First-principles data

Task: estimate the r2SCAN result for the (111) surface of EuPt2 in Fd-3m (ending in half a plane of Pt over Eu).
Answer: scalar surface stress ½ Tr f (positive if tensile) 2.3 N/m

Task: estimate the r2SCAN result for the (101) surface of Zr2Ga in I4/mcm (ending in Zr over Ga).
Answer: scalar surface stress ½ Tr f (positive if tensile) 1.8 N/m

Task: estimate the r2SCAN+rVV10 result for B1 PbS(1 1 1) (terminated by a half layer of Pb over S).
Answer: scalar surface stress ½ Tr f (positive if tensile) 0.2 N/m

Task: estimate the r2SCAN result for Ti$_{6}$PdSb(1 1 1) in Pm$\bar{3}$ (terminated by a half layer of Sb over 3 Ti).
Answer: scalar surface stress ½ Tr f (positive if tensile) 1.4 N/m

Task: estimate the r2SCAN+rVV10 result for K$_{2}$CdSb(SH)S$_{3}$(0 1 1) in P$\bar{1}$ (terminated by K over SH and S).
Answer: scalar surface stress ½ Tr f (positive if tensile) 0.0 N/m

Task: estimate the r2SCAN result for cubic Laves phase SrIr$_{2}$(1 0 0) (terminated by a half layer of Ir over Sr).
Answer: scalar surface stress ½ Tr f (positive if tensile) 1.7 N/m

Task: estimate the r2SCAN result for BaCaCuO$_{3}$(0 0 1) in C2/m (terminated by Ba over O) (remark: The ionisation energy lies outside the usual range, so it may be wrong).
Answer: scalar surface stress ½ Tr f (positive if tensile) 1.0 N/m

Task: estimate the r2SCAN result for the (010) surface of LaAgIn2 in Cmcm (ending in Ag over 2 In).
Answer: scalar surface stress ½ Tr f (positive if tensile) 0.7 N/m

Q: What does r2SCAN give for tetragonal MnCuAs(1 0 0) in P4/nmm (terminated by MnCuAs over MnCuAs)?
A: The scalar surface stress ½ Tr f (positive if tensile) is 0.4 N/m.

Task: estimate the r2SCAN result for the (110) surface of Fe2NiPdN in P4/mmm (ending in half a plane of Fe over NiPdN).
Answer: scalar surface stress ½ Tr f (positive if tensile) 1.0 N/m

Q: What does r2SCAN give for V$_{2}$P(2 1 0) in Pnma (terminated by P over V)?
A: The scalar surface stress ½ Tr f (positive if tensile) is 2.6 N/m.

Task: estimate the r2SCAN result for a (1 0 0)-oriented surface of luberoite (Pt$_{5}$Se$_{4}$) (terminated by Se over Pt).
Answer: scalar surface stress ½ Tr f (positive if tensile) 1.1 N/m